First-principles data

monoclinic PtIn (space group C2/m, no. 12) / r²SCAN / C44 54.1 GPa / C55 47.6 GPa / C66 52.6 GPa / C15 13.9 GPa / C25 6.7 GPa / C35 5.4 GPa
hexagonal Gd2Ni12As7 (space group P-6, no. 174) / r²SCAN / C11 240 GPa / C12 132 GPa / C13 111 GPa / C33 231 GPa / C44 46.9 GPa
Mg2Cr2O7 (space group C2/m) / r2SCAN+U / C11 228 GPa / C12 87.4 GPa / C13 99.9 GPa / C22 165 GPa / C23 95.8 GPa / C33 193 GPa
orthorhombic CaLaAgSe3 (space group Cmcm, no. 63) / r2SCAN+rVV10 / C44 2.2 GPa / C55 23.7 GPa / C66 27.0 GPa